DFT results

Within LC-ωPBE-D3(BJ)/SMD//B3LYP-D4, the aq. reaction forming SiF(OH)₃ plus SiH(GeH₃)(SiH₃)₂ from HF plus Si(OH)₃(Si(GeH₃)(SiH₃)₂) (undissociated molecules at 1 mol/L in pure water, no explicit solvent) (remark: checked against only a few measurements; the continuum hydrates HF too weakly) is found to have a Gibbs energy of reaction at 25 °C of -132.5 kJ/mol. Within DD-PBE0 on HSE06 geometries, S on O's site in MgO [Fm-3m] (charge +3, spin 1/2, about C1 symmetry, nucleus: O with 6 Mg at 2.07 to 2.14 Å, 5.51 Å from the atom with the most spin) (remark: this charge is never the stable one) is found to have an isotropic ¹⁷O hyperfine coupling a of -2.16 MHz, an axial ¹⁷O hyperfine coupling b (A∥ = a + 2b) of -3.64 MHz, a quadrupole coupling eQVzz/h of ¹⁷O of -0.63 MHz and a net spin on the atom (in its Voronoi cell) of 0.020 electrons. a Ga vacancy with added H near the interface of Si₃N₄ on the polar faces of Al₀.₂₅Ga₀.₇₅N (3.2 Å into the Al0.25Ga0.75N from interface 1, the metal face, (0001), of Al0.25Ga0.75N against Si3N4) was studied in TASK (remark: one site in one model; one charge is only metastable; the defect moves or rebonds away from this site; includes a wider rearrangement of the stack; a broken-symmetry spin state; the same calculation in HSE06 missed its lab check), where its transition level above valence band of Al0.25Ga0.75N (+4/+1) equals -0.09 eV and its transition level above valence band of Al0.25Ga0.75N (+2/+1) equals -0.60 eV. Within r2SCAN+rVV10 on rev-vdW-DF2 geometries, an ordered monolayer of the carboxylic acid C12H22O2 (R-COOH → RCOO* + ½ H2, R = undec-10-enyl) on bare Ag(111) (5.56 molecules per nm², 2 per cell) (remark: this kind of calculation missed its lab check; such changes were mostly too negative) is found to have a change in work function on coating of 0.17 eV. An In atom (bonded to 6 O at 2.03 to 2.39 Å) in non-crystalline In–Ga–Zn oxide with [In]:[Ga]:[Zn] = 4:1:1 (defect-free, quenched sample 6) was studied in DFT-r2SCAN (remark: such values missed their lab check, which had only other elements; a learned potential made the glass), where its quadrupole coupling C_Q of ¹¹⁵In equals -361 MHz and its field-gradient asymmetry η equals 0.45. Within detailed balance with unit sticking on r2SCAN+rVV10//rev-vdW-DF2, Ru(chd)(CO)3 adsorbed on Al/Ru-terminated RuAl(110) (chd: 1,3-cyclohexadiene) (remark: the same calculation in rev-vdW-DF2 missed its lab check on binding energies; the slab's lower magnetic state isn't used) is found to have a log10 of the desorption rate constant in s⁻¹ (200 °C) of -25.6, a log10 of the desorption rate constant in s⁻¹ (300 °C) of -17.6 and a log10 of the desorption rate constant in s⁻¹ (400 °C) of -11.9. A substitutional Bi impurity at the Si site (Bi_Si) in orthorhombic Si₂N₂O [Cmc2₁] (net spin 0 μB at charge -1 and 1 μB at charge -2) was studied in DFT-r2SCAN (remark: it has rearranged away from the named sites; one charge is never the lowest (negative U); such barriers missed their lab check, and real ones can be far lower), where its classical capture barrier from the configuration-coordinate curves (electron capture at charge -1) equals 0.20 eV and its Marcus capture barrier (electron capture at charge -1) equals 0.18 eV. Within PBEsol on r2SCAN geometries, a substitutional vanadium impurity at the Al site in cubic IrAl [Pm3̄m] (remark: not checked against measurements) is found to have a solution energy (against bulk V and bulk Al) of 1.69 eV. W on In's site next to interstitial O in InGaZnO4 [P2/m] (with its cations ordered, on the In site with 6 O neighbours at a mean 2.19 Å, net spin 1 μB at charge +2 and 0 μB at charge +1, in a metastable form at charge +1) was studied in DFT-r2SCAN (remark: one charge is never the lowest (negative U); the carrier changes its orbital on the way; from an extrapolated curve; such barriers missed their lab check, and real ones can be far lower), where its Marcus capture barrier (electron capture at charge +2) equals 0.04 eV, its classical capture barrier from the configuration-coordinate curves (hole capture at charge +1) equals 0.20 eV and its Marcus capture barrier (hole capture at charge +1) equals 0.19 eV. RhCl(CO)₂(ads) → RhCl(CO)(ads) + CO(ads) on Si-covered Rh(211), initial Si coverage 3.7 atoms nm⁻² (1.07 nm² cell) was studied in rev-vdW-DF2 (remark: this method missed its lab check on clean surfaces' barriers), where its energy of the transition state relative to the gas-phase reactant equals -4.44 eV. surface Si₃H₈ splitting into SiH₃SiH₂ and SiH₃, all adsorbed, on Co/Si-terminated CoSi(100) precovered with 8.5 Cl per nm² (1.17 nm² cell) was studied in optB88-vdW//rev-vdW-DF2 (remark: not checked against measurements; the surface itself rearranges; it may split as it lands; the layer rearranges into a higher form than its reference, and a lower one may exist), where its reaction energy (each species adsorbed separately) equals 1.60 eV. Within rev-vdW-DF2, HCl* → Cl* + H* on Si-terminated Mo₃Si(110) with 8.9 C/nm² precoverage (1.35 nm² cell) (remark: this method missed its lab check on clean surfaces' barriers; the surface itself rearranges; may include a further rebuilding of the surface; any barrier to entering the layer is left out) is found to have an energy of the transition state relative to the gas-phase reactant of -0.11 eV. Within rev-vdW-DF2, an ordered monolayer of the phosphonic acid C6H6F9O3P (R-PO(OH)2 → RPO3H* + H*, R = 1H,1H,2H,2H-perfluorohexyl, H* on a surface anion) on unmodified GaN (101̄0) surface (2.03 molecules per nm², 1 per cell) (remark: this kind of calculation missed its lab check; protons moved, so the layer isn't quite the equation's product) is found to have a monolayer thickness (from the uncoated surface's top atom to the molecules', not counting H) of 7.5 Å. A gain peak (mostly the umbrella of CH3 bonded to C) in the infrared difference spectrum (after less before, reacting groups only, field normal to the surface, 20 cm-1 line width) of the step ZnEt2 → ZnEt* + Et* on bare Ru(0001) surface (1.0 nm² cell) was studied in r2SCAN+rVV10 (remark: such values missed their lab check in r2SCAN+rVV10; the product may have lower forms), where its harmonic wavenumber equals 1391 cm-1. the second transition state in the aqueous cleavage of the Ga-O bond of Ga(OH)₂(H₂O)-OGa(OH)₂(H₂O) (a cluster model of Ga₂O₃) by HF₂⁻ with NH₄⁺ (3 further explicit waters, etchant at 1 mol/L, its parts already together, a path on which the metal first binds the new group; at this point: Ga-F forms and H transfer) was studied in B3LYP-D4/C-PCM, where its Ga-O distance (bond to the leaving group) equals 1.891 Å, its magnitude of the imaginary frequency equals 100 cm-1, its Ga-F distance (forming bond) equals 2.603 Å and its angle between the forming bond and the bond to the leaving group equals 79 degrees. the short-circuited TiN(111)/Pca2_1-HfO₂(001)/TiN(111) heterostructure with each electrode terminated by its Ti plane (8 cation planes thick, rock-salt TiN strained to fit the film, abrupt single-domain model, polarization counted from cubic fluorite, with 1/2 O added for each outermost cation at its top interface, polarized toward the top interface, planes counted from the interface that the polarization points away from) was studied in r2SCAN+rVV10 (remark: not checked against measurements), where its density of states at the Fermi level in cation plane 7 equals 0.038 per eV per cation and its density of states at the Fermi level in cation plane 8 equals 0.20 per eV per cation. A Si atom (bonded to 3 O and C) of intact adsorbed SiPh(OMe)3 on pristine Mo(110) (coverage 0.65 per nm²) was studied in r2SCAN ΔSCF on r2SCAN+rVV10 geometries (remark: not checked against measurements), where its core-level Si 2p3/2 binding-energy shift (relative to Si bonded to 3 O and C in gaseous SiPh(OMe)3, after adding the adsorbate-free surface's work function) equals 0.03 eV, its initial-state part of the Si 2p3/2 shift (relative to Si bonded to 3 O and C in gaseous SiPh(OMe)3, after adding the adsorbate-free surface's work function) equals 2.16 eV and its final-state (screening) part of the Si 2p3/2 shift (relative to Si bonded to 3 O and C in gaseous SiPh(OMe)3, after adding the adsorbate-free surface's work function) equals -2.13 eV. Within r2SCAN+rVV10, h-BN-like AlN with 6.25% Zr and 2.08% compensating vacancies on the cation sublattice, constrained to be planar (clamped to the wurtzite phase's (0001) plane at +3% biaxial strain, one quasi-random Al44Zr3N48 cell) (remark: not checked against measurements) is found to have a lattice constant a of 3.243 Å and a lattice constant c of 4.287 Å. orthorhombic P [Cmce] (black-phosphorus-type structure, axes a < c < b, in tension along [100], other stresses relaxed) was studied in r2SCAN+rVV10, where its stiffness of the softest long-wavelength acoustic wave (at 15% tensile strain) equals 20.0 GPa and its stiffness of the softest long-wavelength acoustic wave (at 20% tensile strain) equals 19.8 GPa. Within optB88-vdW//rev-vdW-DF2, the reaction Zr(cyclo[CCHCHCHCH])(Cp)* → Zr(Cp)* + cyclo[CCHCHCHCH]* on Al-terminated D023-ZrAl3(110) (remark: the same calculation in rev-vdW-DF2 missed its lab check; an adsorbate's ring lies on the surface, and has nearly left its metal) is found to have an activation barrier from the adsorbed reactant of 0.92 eV. Within HSE06 on r2SCAN geometries, a Ga atom (bonded to 4 O; 2.12 Å from the defect) at an O vacancy (charge +2; the missing O was bonded to 1 In and 2 Ga; nearest metals Ga at 2.1 Å, Ga at 2.3 Å, In at 2.4 Å, Ga at 3.1 Å and Ga at 3.2 Å) in amorphous indium-gallium oxide (1:5 In:Ga) (remark: such values missed their lab check; a learned potential made the glass; includes a lasting rearrangement of the glass) is found to have a quadrupole coupling C_Q of ⁷¹Ga of 30.6 MHz. Within PBEsol on r2SCAN+rVV10 geometries, a slab model of the antipolar orthorhombic Pbca HfO₂ (001) surface (free-standing, 6 cation layers) (indexed on a 10.0 × 5.2 × 5.0 Å cell, bare, doped with 2 Y for Hf and 1 O vacancy per 52 Å² cell, dopants in the second cation layer) (remark: the same calculation in r2SCAN+rVV10 missed its lab check; includes a lasting rearrangement of the host; includes a move of the O vacancy to the surface; includes a rearrangement of a face with the dopants in the middle) is found to have a segregation energy from the film's middle (negative if favorable) of -0.328 eV per Y. a Si monovacancy near the interface between Si₂N₂O and Si(001) (5.2 Å into the Si from interface 1, at a site bonded to 4 Si) was studied in DFT-HSE06 (remark: one site in one model), where its net spin moment (charge state -2) equals 0.00 μB and its shortest distance across the vacancy, Si-Si (charge state -2) equals 2.56 Å. Within r2SCAN+rVV10//rev-vdW-DF2, the reaction Ir(EtCp)(chd)* → Ir(chd)* + (EtCp)* on Ir(111) precovered with 5.0 O per nm² (1.61 nm² cell, chd: 1,3-cyclohexadiene) (remark: the same calculation in rev-vdW-DF2 missed its lab check on clean surfaces' barriers; DFT didn't follow the whole path; the clean surface's value is doubtful) is found to have an energy of the transition state less that on the clean surface, both relative to the gas of 0.46 eV. a Ga dangling bond (backed by two As and one O) with added SH near the interface of Al2O3 on cation-terminated In0.5Ga0.5As(001) (0.3 Å into the In0.5Ga0.5As from interface 2, the lower cation-terminated (001) face of In0.5Ga0.5As against Al2O3) was studied in DFT-HSE06 (remark: one site in one model; its depth differs with its charge; the site was built around H, so may be tight; a lower structure may be missing; the passivant also bonds to other atoms; not checked against measurements), where its binding energy (positive if bound) relative to a free SH radical (charge -1 before and after) equals 2.64 eV. the reactant complex of the gas-phase protolysis TaH3Cp2 + HBr → TaH3CpBr + CpH (singlet) was studied in ωB97X-D3(BJ), where its Ta-C distance (bond that the reaction breaks) equals 2.38 Å, its Ta-C Mayer bond order (bond that the reaction breaks) equals 2.06, its H-Br distance (bond that the reaction breaks) equals 1.48 Å, its H-Br Mayer bond order (bond that the reaction breaks) equals 0.81, its Ta-Br distance (bond that the reaction forms) equals 4.11 Å and its Ta-Br Mayer bond order (bond that the reaction forms) equals 0.08. Within LAK with a full core hole on r2SCAN geometries, an O atom (neighbours Ga at 1.83 Å (which has 4 O), Zn at 1.88 Å (4 O), Zn at 1.92 Å (4 O); 3.75 Å from the defect) at an O vacancy (charge +2; the missing O was bonded to 1 Ga and 2 Zn; nearest metals Zn at 2.4 Å, Ga at 2.4 Å, Zn at 3.0 Å, Zn at 3.2 Å and Zn at 3.5 Å) in amorphous gallium-zinc oxide (1:2 Ga:Zn) (1 eV broadening, energy scale calibrated to ZnO's measured peak) (remark: not checked against measurements; a learned potential made the glass) is found to have a peak cross-section of the O K-edge absorption (1st of 3 peaks) of 1.14 Mb, a peak cross-section of the O K-edge absorption (2nd of 3 peaks) of 0.67 Mb and a peak cross-section of the O K-edge absorption (3rd of 3 peaks) of 0.42 Mb. An ordered monolayer of the carboxylic acid C5H10O2 (R-COOH → RCOO* + H*, R = butyl, H* on a surface anion) on bare rutile SnO2(110) was studied in r2SCAN+rVV10 on rev-vdW-DF2 geometries (remark: not checked against measurements; sensitive to the slab's thickness; a small difference, which magnifies errors; at one density or more, not every molecule is bonded to the surface; at one density or more, protons moved, so the layer isn't quite the equation's product), where its reaction energy per added molecule (on going from 3.11 to 4.66 per nm², negative if favourable) equals -1.0 eV. Within transition-state theory on r2SCAN+rVV10 with PBEsol's prefactor, a single Nb adatom at a close-packed step on Nb(110) (remark: this method missed its lab check on barriers; the program warned about an electronic state; the slab's magnetism may be an artefact) is found to have a rate per path of descending the step by a hop (25 °C) of 4.9e-15 s⁻¹, a rate per path of descending the step by a hop (100 °C) of 1.1e-09 s⁻¹, a rate per path of descending the step by a hop (250 °C) of 0.0015 s⁻¹ and a rate per path of descending the step by a hop (400 °C) of 3.8 s⁻¹. A Zn atom (bonded to 4 O; 3.94 Å from the defect) at an O vacancy with one H 3.8 Å away (charge -1; as H on metal; the missing O was bonded to 3 In and 1 Zn; the metals nearest to the vacant site are Zn at 1.8 Å, In at 1.8 Å, In at 2.2 Å, Zn at 2.9 Å and In at 3.2 Å) in amorphous indium-zinc oxide (2:1 In:Zn) was studied in LAK on r2SCAN geometries (remark: such values missed their lab check; a learned potential made the glass; it may ionize in a larger cell; metals trap two of the electrons, and in HSE06 such forms are almost never as stable as charge +1), where its quadrupole coupling C_Q of ⁶⁷Zn equals -15.6 MHz. Within ωB97X-D3(BJ), the reactant complex of the gas-phase ligand exchange YCp3 + Al(CH3)3 → Y(CH3)Cp2 + Al(CH3)2Cp (singlet) is found to have a Y-C distance (bond that the reaction breaks) of 2.66 Å, a Y-C Mayer bond order (bond that the reaction breaks) of 1.31, a Al-C distance (bond that the reaction breaks) of 1.96 Å, a Al-C Mayer bond order (bond that the reaction breaks) of 1.06, a Y-C distance (bond that the reaction forms) of 5.67 Å and a Y-C Mayer bond order (bond that the reaction forms) of 0.00. Within r2SCAN on HSE06 geometries, a substitutional Cr impurity at the La site (Cr_La) in A-La₂O₃ (charge 0, spin 3/2, about Cs symmetry, nucleus: La with 7 O at 2.37 to 2.77 Å, 3.89 Å from the atom with the most spin, mean of 2 alike) (remark: hardly checked against measurements for such a metal; the isotropic part lacks core polarization) is found to have an isotropic ¹³⁹La hyperfine coupling a of -1.77 MHz and an axial ¹³⁹La hyperfine coupling b (A∥ = a + 2b) of 0.24 MHz.